[PBEsol] cation-deficient wurtzite AlN with 2.08% of cation sites vacant to compensate Si on 6.25% of cation sites, film orientation (0001), -1% biaxial strain, Al₄₄Si₃N₄₈ simulation cell, one quasi-random structure (remark: the same calculation in r2SCAN+rVV10 missed its lab check): optical dielectric constant normal to the c-axis = 4.53, high-frequency dielectric constant parallel to the c axis = 4.78
[r2SCAN+rVV10] slab of Si(111) whose top-layer atoms are each capped with one H, etch step (*Si)GeH2(OH) → *Si(OH) + GeH2(g) (GeH2 leaving), periodic slab with a lateral area of 1.15 nm² (remark: the saddle covers only part of the step): transition-state shift in the cell's outward dipole moment, referenced to the surface before the step = 0.33 e Å, q_Hirshfeld(reacting Si, TS) = 0.08 e, q_Hirshfeld(reacting Ge, TS) = 0.24 e, q_Hirshfeld(reacting O, TS) = -0.23 e